## Si3CO8 [C2]
SevenNet-0+D3(BJ) (machine-learned potential) results
E_form: -2.35 eV atom⁻¹

## WTa2N3 [P-6], uniaxial [0001] strain of -2.25%
PET-OMAD-S (machine-learned potential) results
cell volume per atom: 10.9 Å³ per atom

## Bi4Nb2Te5Se [P3m1]
PBE results
remark: doubtful: it includes the strain energy of another functional's geometry
E_form: 0.00 eV atom⁻¹

## Sn2AsBr [Pmn21]
HSE06 results
theoretical smallest valence-to-conduction band gap at the same k-point: 1.093 eV